First-principles data

Crystal, Symmetry, Functional, Density [g/cm³], Energy above competing phases [meV/atom], Cohesive energy [eV/atom], States at Fermi level [per eV per atom]
hafnium vanadium carbide (Hf2V2C3), "R-3m, no. 166", r²SCAN, 9.85, 138, 7.14, 0.37
Zr2AlB2, P-6m2, r²SCAN, 5.28, 81, 6.24, 0.30